Calculated properties

Task: estimate the rev-vdW-DF2 result for HCl adsorbed on the Co(0001) surface.
Answer: shortest bond from adsorbate Cl to surface Co 2.63 Å and Cl-H bond length within the adsorbate 1.30 Å